Simulation summary

1. alpha-quartz silicon dioxide (space group P3_221, No. 154), pair made of a magnesium atom occupying a silicon lattice site and a copper interstitial, charge +2, spin 3/2, about C1 symmetry, nucleus: Cu with 3 O at 1.85 to 1.94 Å, part of the defect, 3.95 Å from the atom with the most spin: PBEsol on HSE06 geometries (remark: transition-metal guests' couplings missed their lab check; the orbital term is left out, and may be large) ⁶³Cu anisotropic hyperfine constant b (A∥ = a + 2b) -69.6 MHz